DFT results

## diamond cubic Si (space group Fd-3m), interstitial vanadium (V, which isn't a vacancy), charge 0, spin 5/2, about Td symmetry, nucleus: Si with 4 Si at 2.31 to 2.41 Å and 1 V at 2.49 Å, 2.49 Å from the atom with the most spin, mean of 4 alike
DD-PBE0 on HSE06 geometries results
remark: the ground state is unsure; the isotropic part lacks core polarization
Fermi-contact hyperfine coupling a for silicon-29: 4.83 MHz
b(²⁹Si) (A∥ = a + 2b): 1.06 MHz

## alpha-quartz silica, B(Si), charge 0, spin 1/2, about C1 symmetry, nucleus: Si with 4 O at 1.61 to 1.62 Å, 3.54 Å from the atom with the most spin
PBEsol on HSE06 geometries results
remark: the isotropic part lacks core polarization
Fermi-contact hyperfine coupling a for silicon-29: 2.59 MHz
b(²⁹Si) (A∥ = a + 2b): -0.51 MHz

## 4H-silicon carbide, Ga(Si), 4H polytype, charge 0, spin 1/2, on the hexagonal site of Si, about C1 symmetry, nucleus: Si with 4 C at 1.85 to 1.89 Å, 1.85 Å from the atom with the most spin
PBEsol on HSE06 geometries results
remark: the isotropic part lacks core polarization
Fermi-contact hyperfine coupling a for silicon-29: 7.14 MHz
b(²⁹Si) (A∥ = a + 2b): 0.20 MHz

## β-Si3N4 (space group P63/m), C on Si's site next to interstitial H, charge 0, spin 1/2, about Cs symmetry, nucleus: Si with 4 N at 1.72 to 1.80 Å, 2.93 Å from the atom with the most spin, mean of 2 alike
DD-PBE0 on HSE06 geometries results
remark: this charge is never the stable one; the isotropic part lacks core polarization
Fermi-contact hyperfine coupling a for silicon-29: -36.2 MHz
b(²⁹Si) (A∥ = a + 2b): -2.81 MHz

## zinc blende SiGe, C(Si)-V(Si) complex, an ordered alloy, charge +1, spin 1/2, about Cs symmetry, nucleus: Si with 4 Ge at 2.39 to 2.44 Å, 5.63 Å from the atom with the most spin
PBEsol on HSE06 geometries results
remark: sensitive to the k-mesh; the isotropic part lacks core polarization
Fermi-contact hyperfine coupling a for silicon-29: -14.2 MHz
b(²⁹Si) (A∥ = a + 2b): -2.26 MHz

## zircon-type hafnium silicate, Si(Hf), charge -1, spin 1/2, about C1 symmetry, nucleus: Si with 3 O at 1.74 to 1.78 Å, part of the defect and with the most spin
PBEsol on HSE06 geometries results
remark: the isotropic part lacks core polarization
Fermi-contact hyperfine coupling a for silicon-29: -2482 MHz
b(²⁹Si) (A∥ = a + 2b): -43.1 MHz

## Si₂N₂O (disilicon dinitride oxide) (space group Cmc2₁, No. 36), O(N)-Hᵢ complex, charge -1, spin 1/2, about C1 symmetry, nucleus: Si with 1 H at 1.47 Å, 1 O at 1.66 Å, 2 N at 1.80 to 1.81 Å and 1 Si at 2.48 Å, 2.48 Å from the atom with the most spin
r2SCAN on HSE06 geometries results
remark: this charge is never the stable one; the isotropic part lacks core polarization
Fermi-contact hyperfine coupling a for silicon-29: -6.63 MHz
b(²⁹Si) (A∥ = a + 2b): -15.8 MHz